Calculated properties

1. Σ51 (1 1 10)[1-10] symmetric tilt grain boundary in bcc Ta: r2SCAN + Landauer transport (remark: this method missed its lab check) area-normalized resistance 0.571 fΩ m², average reflection probability R 50.2 %, Landauer–Büttiker conductance per unit area 0.8797 ×10¹⁵ S/m²
2. amorphous HfO₂ surface with an OH density of 6.7 nm⁻², reaction HfCl4 → HfCl3* + Cl* at a full inhibitor layer of trimethoxy(propyl)silane (bound by Si(nPr)(OMe)3 + H* → SiC5H13O2* + CH4O; 2.5 per nm²), less one molecule per cell,, 1.19 nm² supercell: HSE06-D3(BJ)//r2SCAN+rVV10 (remark: not checked against measurements; one patch of a glass that a learned potential made) reaction energy from the separated reactants to the adsorbed products -1.42 eV
3. amorphous In-Ga-Zn oxide (In:Ga:Zn = 3:1:1), O atom (neighbours Zn at 2.00 Å (which has 4 O), In at 2.10 Å (5 O), In at 2.16 Å (6 O), In at 2.53 Å (6 O)), defect-free, quenched sample 4: LAK ΔSCF on r2SCAN geometries (remark: not checked against measurements; a learned potential made the glass) core-electron binding energy shift ΔCEBE of O 1s from the O mean in the defect-free film -0.22 eV
4. SiH4 adsorbed on Ni/Si-terminated NiSi(111) precovered with 0.6 iPr-dad per nm², 1.54 nm² cell, iPr-dad: 1,4-diisopropyl-1,4-diazabutadiene: optB88-vdW//rev-vdW-DF2 (remark: the same calculation in rev-vdW-DF2 missed its lab check on clean surfaces) adsorption energy (negative values indicate binding) -0.34 eV
5. amorphous In-Ga-Zn-O (In:Ga:Zn = 4:2:3), Zn atom (neighbours O at 1.80, 1.87 and 1.97 Å; nearest metal In at 2.99 Å), pristine, quenched model 1: r2SCAN ΔSCF (remark: not checked against measurements; a learned potential made the glass) core-electron binding energy shift ΔCEBE of Zn 2p from the Zn mean in the defect-free film 0.82 eV
6. O1 Ti6 in P-31c, no. 163: r2SCAN+rVV10//rev-vdW-DF2 (remark: not checked against measurements) ΔHf(298 K) from Ti(s) and O₂(g, 1 bar), harmonic approximation -0.919 eV per atom
7. NiAsSe in P213, r2SCAN structure: r2SCAN + Boltzmann transport with a constant mean free path (remark: not checked against measurements) three-axis average of the transverse orbital MR at a field-mean free path product of 100 T nm 1.1 %, three-axis average of the transverse orbital MR at a field-mean free path product of 1000 T nm 40 %, orbital contribution to the longitudinal magnetoresistance at Bλ = 100 T nm, averaged over x, y and z 0.60 %, orbital contribution to the longitudinal magnetoresistance at Bλ = 1000 T nm, averaged over x, y and z 23 %
8. gaseous LaCl, name: lanthanum monochloride: ωB97M-V without VV10//ωB97X-D3(BJ) (remark: a ground state's spin is unsure; spin-contaminated) μ_tot 3.66 D
9. bare Ru(0001) surface, reaction [C4H9S]* + Ru(chd)(CO)3 → [C4H9S]Ru(chd)(CO)2* + CO (Ru(chd)(CO)3 = tricarbonyl(1,3-cyclohexadiene)ruthenium) at a full inhibitor layer of butanethiol (bound by BuSH → C4H9S* + ½ H2; 5.7 per nm²), supercell area 1.57 nm², p_gas = 10 Pa: transition-state theory on r2SCAN+rVV10 (remark: not checked against measurements; from a constrained structure, not a true saddle; the final products' energy is unknown; with estimated vibrations) log₁₀ of the net reaction rate per surface site (s⁻¹) at 150 °C, side reactions ignored -74.9, log₁₀ of the net reaction rate per surface site (s⁻¹) at 250 °C, side reactions ignored -61.4, log₁₀ of the net reaction rate per surface site (s⁻¹) at 350 °C, side reactions ignored -52.1
10. interstitial H atom at the Σ11 (113)[1-10] symmetric tilt boundary of fluorite-structured CoSi₂, 1 solute atom per 0.94 nm²: DFT-PBEsol (remark: not checked against measurements; the fracture surfaces are metastable) Rice-Wang ΔW_sep per solute, most favorable free-surface site on either side of the fracture (< 0 embrittling) -0.77 eV
11. Si(110):H (1 H per top Si), etch step (*Si)(*SiH)2SiF + H2O(g) → (*Si)(*SiH)SiF(OH) + *SiH2 (H2O breaking the Si-Si chain bond), 1.25 nm² surface cell: transition-state theory on HSE06-D3(BJ)//r2SCAN+rVV10 with a ωB97M-V cluster correction (remark: r2SCAN+rVV10 missed its lab check on barriers) log base 10 of the number of barrier crossings per second per open site from the gas at 25 °C and 1 Torr -26.7, log base 10 of the number of barrier crossings per second per open site from the gas at 250 °C and 1 Torr -14.2, log base 10 of the number of barrier crossings per second per open site from the gas at 600 °C and 1 Torr -7.4, log10(k/s⁻¹) for barrier crossing from the adsorbed state at 25 °C -20.9, log10(k/s⁻¹) for barrier crossing from the adsorbed state at 250 °C -7.4
12. vacant O site near the boundary between non-crystalline Al₂O₃ and non-crystalline InGaZnO₄, 5.1 Å into the amorphous Al2O3 from interface 2, total charge 0, reaction: the O vacancy + H2 → 2 H on its cations: RPBE (remark: one path at one site in one model; not checked against measurements) ΔEIS vs. neutral site + H₂(g) 1.25 eV, transition-state energy relative to the isolated neutral site and gas-phase H₂ 1.90 eV, energy of the final state with respect to the neutral site plus free H₂ 0.37 eV